DFT results

C38-type AlMnGe
functional: DFT-r2SCAN
rms vibrational amplitude of manganese along a single axis at T = 298 K: 0.069 Å
rms vibrational amplitude of aluminum along a single axis at T = 298 K: 0.081 Å
rms vibrational amplitude of germanium along a single axis at T = 298 K: 0.072 Å

MgFe2O4 [Fd-3m]
functional: r2SCAN+U
rms vibrational amplitude of magnesium along a single axis at T = 298 K: 0.071 Å
rms vibrational amplitude of iron along a single axis at T = 298 K: 0.067 Å
rms vibrational amplitude of oxygen along a single axis at T = 298 K: 0.071 Å